compound  space group  system  functional  remark  result
zinc blende Si0.5Ge0.5  F-43m  Si-site Ag (Ag_Si), ordered alloy, total magnetic moment 2 μB for q = -1 and 1 μB for q = -2  HISS  the spin is unsure; such barriers missed their lab check, and real ones can be far lower  Marcus capture barrier (electron capture at charge -1) 0.05 eV; Marcus capture barrier (hole capture at charge -2) 1.76 eV
β-Ga2O3  -  vacancy–Ca defect pair (Va_Ga–Ca_Ga), on Ga bonded to 4 O at 1.84 Å on average and Ga bonded to 6 O at 2.00 Å on average, magnetization 1 μB per cell at charge -1 and 0 μB per cell at charge -2  HISS  one charge is never the lowest (negative U); the host also self-traps holes; such barriers missed their lab check, and real ones can be far lower  Marcus capture barrier (hole capture at charge -2) 0.23 eV
monoclinic ZrO2  P21/c  Zr-site Au (Au_Zr), μ_tot(q = +1) = 0 μB, μ_tot(q = 0) = 1 μB  HISS  one charge is never the lowest (negative U); the carrier changes its orbital on the way; one vibration describes it poorly; from an extrapolated curve; such barriers missed their lab check, and real ones can be far lower  Marcus capture barrier (electron capture at charge +1) 0.01 eV
c-In2O3  -  vacancy–Zn defect pair (Va_In–Zn_In), on In bonded to 6 O at 2.18 Å on average and In bonded to 6 O at 2.19 Å on average, magnetization 3 μB per cell at charge +1 and 2 μB per cell at charge 0  HISS  the same atoms are lower as another defect; the spin is unsure; the host also self-traps holes; such barriers missed their lab check, and real ones can be far lower  Marcus capture barrier (hole capture at charge 0) 0.00 eV
wurtzite ZnO  P63mc  P on O's site, net spin 1 μB at charge +4 and 0 μB at charge +3  DD-r²SCAN  it has rearranged away from the named sites; one charge is never the lowest (negative U); the same atoms are lower as another defect; an unsure charge correction; one vibration describes it poorly; such barriers missed their lab check, and real ones can be far lower  Marcus capture barrier (electron capture at charge +4) 0.14 eV; classical capture barrier from the configuration-coordinate curves (hole capture at charge +3) 0.02 eV; Marcus capture barrier (hole capture at charge +3) 0.01 eV
α-quartz SiO2  P3221  S on O's site next to interstitial H, net spin 1 μB at charge 0 and 0 μB at charge -1, in a metastable form at charge 0  DD-r²SCAN  one charge is never the lowest (negative U); one vibration describes it poorly; such barriers missed their lab check, and real ones can be far lower  Marcus capture barrier (electron capture at charge 0) 1.93 eV
ferroelectric orthorhombic HfO2  -  O-site C (C_O), 4-fold Hf-coordinated O site, mean distance 2.18 Å, total magnetic moment 0 μB for q = +6 and 1 μB for q = +5, metastable configuration for q = +6  DFT (r2SCAN)  it has rearranged away from the named sites; one charge is never the lowest (negative U); an unsure charge correction; other motions may carry the capture; the carrier changes its orbital on the way; a lower structure may be missing; such barriers missed their lab check, and real ones can be far lower  Marcus capture barrier (electron capture at charge +6) 0.48 eV
anatase TiO2  -  Ti-site Co (Co_Ti), N↑ − N↓ equivalent to 3 μB at q = +2 and 2 μB at q = +1, higher-lying local minimum at q = +1  hybrid DFT (HSE06)  the same atoms are lower as another defect; the spin is unsure; the carrier changes its orbital on the way; such barriers missed their lab check, and real ones can be far lower  Marcus capture barrier (electron capture at charge +2) 1.37 eV